First-principles data

Crystal  System  Theory  Maximum restoring force on the Br atom [eV/Å]  Outward z-displacement of Br at max. force [Å]  Exit angle relative to the surface normal as the bromine breaks free [degrees]  Lateral translational energy of Br upon detachment from the surface [eV]  Slab kinetic energy as the Br atom clears the surface [eV]  Largest slab-atom displacement at the moment the ejected Br comes clear [Å]
(110)-oriented molybdenum with 3.6 × 10¹⁴ bromine atoms/cm² added to its bare surface  recoil ejection of Br from the surface, kick along the outward normal to the Br atom, which has 3 Br-Mo bonds to the surface and is outermost, 0.84 nm² cell at 0 K, one trajectory after a recoil of 4.458 eV  r2SCAN molecular dynamics  1.90  0.70  5  0.01  0.09  0.14